{"compound": "pristine Ge(100) in the p(2×2) buckled-dimer reconstruction after an uptake of 18.8 O atoms nm⁻²", "system": "recoil ejection of GeO from the surface, kick along the outward normal to the group GeO as a whole with ligands that it shared with its neighbours, which has 3 Ge-O and 1 O-Ge bonds to the surface and whose Ge lies 1.11 Å below the highest atom, 1.28 nm² cell at 0 K, one trajectory after a recoil of 18.21 eV", "method": "r2SCAN molecular dynamics", "gain in potential energy (at 8.5 fs) [eV]": 1.84, "gain in potential energy (at 17.42 fs) [eV]": 4.44, "gain in potential energy (at 27.17 fs) [eV]": 6.76, "gain in potential energy (at 38.78 fs) [eV]": 9.17, "gain in potential energy (at 52.98 fs) [eV]": 10.76, "gain in potential energy (at 73.33 fs) [eV]": 11.79}